Calculated properties

Crystal & Symmetry & Theory & Result \\
\hline
Sr-Bi compound Sr$_3$Bi$_5$ & Fdd2 & r²SCAN+rVV10 & enthalpy of formation -0.77 eV/atom \\
ZnAs2F8 & C2/c & r²SCAN+rVV10 & 2p orbital population per F atom (occupied states) 5.6; mean energy of the filled fluorine 2p states measured from the valence band edge -3.41 eV \\
CsHf$_2$Cl$_9$ (cesium hafnium chloride) & P2/c & r²SCAN+rVV10 & theoretical band gap E$_g$ 4.31 eV \\
Li$_3$ScP$_2$ (lithium scandium phosphide) & P-3m1 & r²SCAN shifted to the HSE06 gap & real part of the refractive index at 589 nm with the electric field perpendicular to c 4.34; refractive index n$_c$ at 589 nm 3.85 \\
KCl$_5$ (potassium chloride) & Cm & HSE06 & theoretical minimum direct band gap 3.74 eV; theoretical electronic band gap E$_g$ with SOC included 3.65 eV \\
K1 O3 Se1 Tl1 & P-3m1 & r2SCAN & size of the O NMR quadrupolar coupling C$_Q$ 8.05 MHz; O NQR frequency ν$_{NQR}$ (highest line) 2.41 MHz \\
Y$_4$AgBiS$_8$ (yttrium silver bismuth sulfide) & R3m & r²SCAN+rVV10 shifted to the HSE06 gap & refractive index extrapolated to infinite wavelength 2.48; high-frequency dielectric constant ε$_∞$ 6.15; refractive index at 589 nm 2.66; optical anisotropy Δn in the long-wavelength limit 0.022; optical anisotropy Δn (589 nm) 0.033; Abbe no. 9.9 \\
Sr$_4$MnRuO$_8$ (strontium manganese ruthenium oxide) & Cmmm & r²SCAN+U & electron effective mass along [100] 4.2 m0; electron effective mass along [001] 4.5 m0 \\
Tl$_2$PmTbSe$_4$ (thallium promethium terbium selenide) & P2/m & r²SCAN+rVV10 & conduction-band effective mass 0.80 m0 \\
ScCoRuGe & F-43m & r2SCAN & mean atoms-in-molecules (AIM) charge on Sc 1.45 e; mean atoms-in-molecules (AIM) charge on Co -0.39 e; mean atoms-in-molecules (AIM) charge on Ru -0.92 e; mean atoms-in-molecules (AIM) charge on Ge -0.15 e \\
Gd16Ir4In4O & F-43m & r2SCAN & log-log slope of magnetic moment versus volume 0.08; bulk modulus (K) 68.7 GPa \\
Th-Pb compound ThPb$_3$ & Pm-3m & r2SCAN & mean atoms-in-molecules (AIM) charge on Th 1.55 e; mean atoms-in-molecules (AIM) charge on Pb -0.52 e \\